bixbyite In2O3 (space group Ia-3), Zn on In's site next to interstitial H, on the In site with 6 O neighbours at a mean 2.19 Å, net spin 1 μB at charge +1 and 0 μB at charge 0, in a metastable form at charge +1 / DD-r2SCAN (remark: the host itself traps this carrier about as well) / (0/1+) level relative to the valence band maximum 0.83 eV / (0/1+) level's depth below the conduction band minimum 2.69 eV
Al-for-Ge substitution in suspended single-layer GeS with puckered (phosphorene-like) structure / r2SCAN+rVV10 with spin–orbit coupling (remark: such values missed their lab check) / (0/1+) level relative to the valence band maximum 0.64 eV / (0/1+) level's depth below the conduction band minimum 1.32 eV / vacuum-referenced (+1/0) charge transition level -4.70 eV / (1-/0) level relative to the valence band maximum 1.48 eV / (1-/0) level's depth below the conduction band minimum 0.47 eV / vacuum-referenced (0/-1) charge transition level -3.85 eV
MgZnO2 (space group Pmc21), Cr on Zn's site, an ordered alloy / DD-RSH-CAM (remark: less sure for a partly filled d or f shell; the host's gap may be too wide; this method missed its lab check) / (1+/2+) level relative to the valence band maximum 2.20 eV / (1+/2+) level's depth below the conduction band minimum 3.53 eV / (0/1+) level relative to the valence band maximum 4.37 eV / (0/1+) level's depth below the conduction band minimum 1.36 eV
cubic Y2O3 (space group Ia-3), Sc on Y's site, in its lowest form at each charge / DD-r2SCAN (remark: not checked against measurements) / (1-/0) level relative to the valence band maximum 6.20 eV / rate of change with pressure of E$_T$ − E$_V$ for the (0/-1) level 21 meV/GPa / pressure coefficient of E$_C$ − ε(0/-1) 8 meV/GPa
monoclinic gallium(III) oxide, hydrogen interstitial complexed with iron substituting for gallium (H$_\text{i}$–Fe$_\text{Ga}$), on the Ga site with 6 O neighbours at a mean 2.00 Å, net spin 4 μB at charge +2 and 5 μB at charge +1 / DD-r2SCAN (remark: the pair isn't bound at some charges) / (1+/2+) level relative to the valence band maximum 0.55 eV / (1+/2+) level's depth below the conduction band minimum 4.99 eV
wurtzite gallium(III) nitride (space group #186), gallium-site vacancy complexed with beryllium substituting for gallium (V$_\text{Ga}$–Be$_\text{Ga}$), in its lowest form at each charge / hybrid DFT (HSE06) (remark: the pair may not be bound; not checked against measurements) / (3-/2-) level relative to the valence band maximum 2.20 eV / rate of change with pressure of E$_T$ − E$_V$ for the (-2/-3) level 6 meV/GPa / pressure coefficient of E$_C$ − ε(-2/-3) 32 meV/GPa
excess Ru atom in non-crystalline La$_2$Hf$_2$O$_7$, mean over cells' lowest sites / DD-PBE0 on r2SCAN geometries (remark: not checked against measurements; a learned potential made the glass) / (2+/4+) level relative to the valence band maximum 2.31 eV / (1+/2+) level relative to the valence band maximum 3.05 eV / (0/1+) level relative to the valence band maximum 3.43 eV / (1-/0) level relative to the valence band maximum 4.45 eV
gamma-indium monoselenide (space group #160), magnesium interstitial (Mg$_\text{i}$) / DD-RSH-CAM + a hydrogenic model with r2SCAN's band mass (remark: a lower state may be missing; not converged with the cell's size; this method missed its lab check) / (0/1+) level relative to the valence band maximum 1.43 eV / (0/1+) level's depth below the conduction band minimum 0.02 eV
α-quartz germania, iron interstitial (Fe$_\text{i}$) / DD-RSH-CAM (remark: a lower state may be missing; less sure for a partly filled d or f shell; the host's gap may be too wide; this method missed its lab check) / (2+/3+) level relative to the valence band maximum 2.71 eV / (2+/3+) level's depth below the conduction band minimum 5.67 eV / (0/2+) level relative to the valence band maximum 6.35 eV / (0/2+) level's depth below the conduction band minimum 2.02 eV / (2-/0) level relative to the valence band maximum 7.56 eV / (2-/0) level's depth below the conduction band minimum 0.81 eV
4H-SiC (space group P63mc), O on C's site next to Sc on Si's site, on the hexagonal site of C and the quasi-cubic site of Si, net spin 1 μB at charge 0 and 0 μB at charge -1 / DD-r2SCAN / (1-/0) level relative to the valence band maximum 2.81 eV / (1-/0) level's depth below the conduction band minimum 0.69 eV
an adatom of Cl on free-standing monolayer GeSe (puckered) / rev-vdW-DF2 (remark: a carrier spreads over the cell; one charge is never the lowest in HSE06 (negative U); its spin or shape changed in this method; such values missed their lab check) / (0/1+) level relative to the valence band maximum -0.34 eV / (0/1+) level's depth below the conduction band minimum 1.53 eV / vacuum-referenced (+1/0) charge transition level -5.06 eV / (1-/0) level relative to the valence band maximum 0.34 eV / (1-/0) level's depth below the conduction band minimum 0.85 eV / vacuum-referenced (0/-1) charge transition level -4.37 eV
wurtzite aluminum nitride (space group #186), titanium substituting for aluminum complexed with silicon substituting for aluminum (Ti$_\text{Al}$–Si$_\text{Al}$), in its lowest form at each charge / DD-r2SCAN (remark: not checked against measurements) / (1-/0) level relative to the valence band maximum 6.13 eV / rate of change with pressure of E$_T$ − E$_V$ for the (0/-1) level 13 meV/GPa / pressure coefficient of E$_C$ − ε(0/-1) 31 meV/GPa
hexagonal lanthana (space group #164), nickel substituting for lanthanum (Ni$_\text{La}$), net spin 6 μB at charge +3 and 5 μB at charge +2 / HISS (remark: the same atoms are lower as another defect; the spin is unsure; the host itself traps this carrier about as well; this method missed its lab check) / (2+/3+) level relative to the valence band maximum 1.02 eV / (2+/3+) level's depth below the conduction band minimum 4.87 eV
MgZn7Se8 (space group F-43m), interstitial K, an ordered alloy / DD-RSH-CAM + a hydrogenic model with r2SCAN's band mass (remark: a lower state may be missing; this method missed its lab check) / (0/1+) level relative to the valence band maximum 3.18 eV / (0/1+) level's depth below the conduction band minimum 0.02 eV
HfZrO$_4$ (HZO) (space group #2), selenium substituting for oxygen (Se$_\text{O}$), an ordered alloy, on the 2i site with 1 Hf + 2 Zr + 1 O neighbours at a mean 2.20 Å / r2SCAN with HSE06 band edges (remark: an unsure finite-size correction; the host's gap may be too narrow) / (4+/6+) level relative to the valence band maximum 0.80 eV / (4+/6+) level's depth below the conduction band minimum 4.58 eV / (2+/4+) level relative to the valence band maximum 1.50 eV / (2+/4+) level's depth below the conduction band minimum 3.88 eV
excess Co atom in non-crystalline TiSi$_2$O$_6$, mean over cells' lowest sites / r2SCAN+rVV10 on r2SCAN geometries (remark: not checked against measurements; a learned potential made the glass; charge or spin leaves the guest in some cells; an electronic state is unsure) / (1-/0) level relative to the valence band maximum 3.67 eV
Mg3CdTe4 (space group P-43m), interstitial Mo, an ordered alloy / hybrid DFT (HSE06) (remark: a lower state may be missing; spin-orbit coupling matters here, and is left out; less sure for a partly filled d or f shell; the host's gap may be too narrow; this method missed its lab check) / (2+/3+) level relative to the valence band maximum 0.35 eV / (2+/3+) level's depth below the conduction band minimum 2.40 eV / (1+/2+) level relative to the valence band maximum 0.89 eV / (1+/2+) level's depth below the conduction band minimum 1.87 eV / (0/1+) level relative to the valence band maximum 2.20 eV / (0/1+) level's depth below the conduction band minimum 0.55 eV
α-aluminum oxide (space group #167), germanium substituting for aluminum (Ge$_\text{Al}$), net spin 0 μB at charge -1 and 1 μB at charge -2 / HISS (remark: one charge is never the lowest (negative U); this method missed its lab check) / (2-/1-) level relative to the valence band maximum 8.42 eV / (2-/1-) level's depth below the conduction band minimum 1.03 eV
excess Mo atom in non-crystalline Y$_2$Si$_2$O$_7$, mean over cells' lowest sites / PBEsol on r2SCAN geometries (remark: not checked against measurements; a learned potential made the glass) / (4+/5+) level relative to the valence band maximum 0.73 eV / (3+/4+) level relative to the valence band maximum 1.55 eV / (2+/3+) level relative to the valence band maximum 2.22 eV / (1+/2+) level relative to the valence band maximum 2.43 eV / (0/1+) level relative to the valence band maximum 3.10 eV
excess Sn atom in non-crystalline Zr$_2$Al$_2$O$_7$, mean over cells' lowest sites / DD-PBE0 on r2SCAN geometries (remark: not checked against measurements; a learned potential made the glass; a charge between them is left out, as it didn't stay on the guest) / (0/2+) level relative to the valence band maximum 4.34 eV
β-silicon nitride, iron interstitial (Fe$_\text{i}$), in its lowest form at each charge / DD-r2SCAN (remark: not checked against measurements) / (0/1+) level relative to the valence band maximum 5.51 eV / rate of change with pressure of E$_T$ − E$_V$ for the (+1/0) level -2 meV/GPa / pressure coefficient of E$_C$ − ε(+1/0) 16 meV/GPa
cubic Al$_4$Sb$_3$As (space group #215), hydrogen substituting for antimony (H$_\text{Sb}$), an ordered alloy / r2SCAN+rVV10 with HSE06 band edges (remark: spin-orbit coupling matters here, and is left out; a charge may not be stable) / (1-/0) level relative to the valence band maximum 1.24 eV / (1-/0) level's depth below the conduction band minimum 0.18 eV / (2-/1-) level relative to the valence band maximum 1.25 eV / (2-/1-) level's depth below the conduction band minimum 0.18 eV
monoclinic HfO2 (space group P21/c), interstitial Si / DD-RSH-CAM (remark: a lower state may be missing; this method missed its lab check) / (2-/0) level relative to the valence band maximum 5.89 eV / (2-/0) level's depth below the conduction band minimum 0.95 eV
zinc-blende BP (space group F-43m), K on B's site / r2SCAN with HSE06 band edges (remark: not converged with the cell's size) / (0/1+) level relative to the valence band maximum 0.83 eV / (0/1+) level's depth below the conduction band minimum 1.13 eV / (1-/0) level relative to the valence band maximum 1.17 eV / (1-/0) level's depth below the conduction band minimum 0.79 eV
rhombohedral LAO (space group #167), tantalum substituting for lanthanum (Ta$_\text{La}$) / G0W0 from r2SCAN + r2SCAN relaxation energies (remark: spin-orbit coupling matters here, and is left out; less sure for a partly filled d or f shell; r2SCAN misplaces the host's 4f levels; the host's gap may be too narrow; not converged with the cell's size; not checked against measurements) / (1+/2+) level relative to the valence band maximum 3.59 eV
ZrSiO4 (space group I41/amd), P on Si's site, net spin 1 μB at charge -2 and 0 μB at charge -3, in a metastable form at charge -2 / HISS (remark: it has rearranged away from the named sites; one charge is never the lowest (negative U); this method missed its lab check) / (3-/2-) level relative to the valence band maximum 5.72 eV / (3-/2-) level's depth below the conduction band minimum 1.70 eV
monoclinic Al$_7$BN$_8$ (space group #8), lithium substituting for aluminum (Li$_\text{Al}$), an ordered alloy, on the 4b site with 4 N neighbours at a mean 1.90 Å / hybrid DFT (HSE06) (remark: the host's gap may be too narrow) / (1+/2+) level relative to the valence band maximum 0.82 eV / (1+/2+) level's depth below the conduction band minimum 4.23 eV
diamond cubic silicon, silicon self-interstitial complexed with bismuth on a lattice site (Si$_\text{i}$–Bi$_\text{Si}$), net spin 0 μB at charge +1 and 1 μB at charge 0, in a metastable form at charge +1 / DD-r2SCAN (remark: it has rearranged away from the named sites) / (0/1+) level relative to the valence band maximum 0.26 eV / (0/1+) level's depth below the conduction band minimum 0.89 eV
rhombohedral yttrium oxyfluoride (space group #166), gold interstitial (Au$_\text{i}$) / r2SCAN with HSE06 band edges (remark: a lower state may be missing; spin-orbit coupling matters here, and is left out; less sure for a partly filled d or f shell; an unsure finite-size correction; the host's gap may be too narrow) / (1+/3+) level relative to the valence band maximum 1.36 eV / (1+/3+) level's depth below the conduction band minimum 5.28 eV
alpha-quartz silicon dioxide, magnesium substituting for silicon complexed with aluminum substituting for silicon (Mg$_\text{Si}$–Al$_\text{Si}$), in its lowest form at each charge / DD-r2SCAN (remark: the pair may not be bound; its two charges lie on unlike sites or axes; not checked against measurements) / (2-/1-) level relative to the valence band maximum 4.70 eV
tetragonal HfSiO$_4$ (hafnium orthosilicate) (space group #141), oxygen-site vacancy complexed with yttrium substituting for hafnium (V$_\text{O}$–Y$_\text{Hf}$), in its lowest form at each charge / DD-r2SCAN (remark: the pair may not be bound; not checked against measurements) / (2-/1-) level relative to the valence band maximum 7.79 eV / rate of change with pressure of E$_T$ − E$_V$ for the (-1/-2) level 14 meV/GPa / pressure coefficient of E$_C$ − ε(-1/-2) 10 meV/GPa
zinc-blende ZnS (space group F-43m), S on Zn's site, in its lowest form at each charge / DD-r2SCAN (remark: not checked against measurements) / (1-/0) level relative to the valence band maximum 2.10 eV / rate of change with pressure of E$_T$ − E$_V$ for the (0/-1) level 8 meV/GPa / pressure coefficient of E$_C$ − ε(0/-1) 54 meV/GPa